LiYCu₂Al₂ [Cmmm, orthorhombic] was studied in r2SCAN meta-GGA, where its electrical resistivity of a square nanowire 8 nm wide at 300 K (r2SCAN) equals 22.6 μΩ cm. Within r2SCAN meta-GGA, HfTi₂Sb [I-4, tetragonal] (no spin) is found to have a calculated E_g of 0.00 eV. CaN8 [I4/mmm] was studied in r2SCAN meta-GGA, where its ω_max(Γ) without LO-TO splitting equals 2229 cm⁻¹, its lowest optical phonon frequency equals 79 cm⁻¹ and its phonon ω_rms equals 825 cm⁻¹. double perovskite Ba₂ZnMoO₆ (gap: HSE06, wavelength: 589, thickness: 500) was studied in r2SCAN meta-GGA, where its calculated Kane energy E_P of the lowest direct interband transition equals 0.00 eV. NaAg₂BiO₄ [P2/c, monoclinic] (temperature: 300) was studied in Boltzmann equation in PET-MAD, on a structure that the potential relaxed and DFT didn't, where its direction-averaged lattice thermal conductivity at 300 K from the phonon BTE with a machine-learning interatomic potential equals 0.92 W/(m K), its lattice contribution to the thermal conductivity at 300 K, maximum over all directions (Boltzmann transport, machine-learnt potential) equals 1.20 W/(m K), its lowest directional lattice thermal conductivity at 300 K from the Boltzmann transport equation with a machine-learning interatomic potential equals 0.77 W/(m K), its ratio of largest to smallest principal lattice thermal conductivity at 300 K from the phonon Boltzmann equation with a machine-learnt potential equals 1.57, its mean phonon thermal conductivity κ_ph at 300 K for isotopically pure material (Boltzmann transport, machine-learned force field) equals 0.92 W/(m K) and its average fractional linewidth Γ/ω at T = 300 K from the phonon BTE with an ML potential equals 6.5 %. Within r²SCAN+rVV10, Zn2GeSiSb4 [I-4] is found to have a density of 5.41 g/cm3, a signed distance to the hull of all other phases (positive above) of 28 meV per atom and an energy of cohesion of 2.94 eV per atom. Na3CaW4O7N5 [P1] was studied in r2SCAN meta-GGA, where its high-frequency dielectric constant equals 6.86, its frequency of the lowest-lying optic mode at the zone centre equals 67 cm⁻¹, its top of the phonon spectrum at Γ with the LO–TO correction applied equals 1084 cm⁻¹, its summed width of the hyperbolic frequency windows equals 659 cm⁻¹ and its ω_min of the polar optical modes equals 67 cm⁻¹. Within r2SCAN meta-GGA, Na₃HTe [Pm-3m, cubic] is found to have a density of 3.12 g/cm3, a signed distance to the hull of all other phases (positive above) of -8 meV per atom and an energy of cohesion of 2.37 eV per atom.